Nb3Zn2N (P4132) / r²SCAN / DOS at E_F 0.20 per eV per atom